First-principles data

1. ordered Hf0.5Zr0.5O2 (Cmmm), platinum replacing zirconium: r²SCAN (remark: the spin is unsure) μ_Pt in the PAW sphere at defect charge state q = +1 0.38 μB, μ_Pt in the PAW sphere at defect charge state q = -1 0.64 μB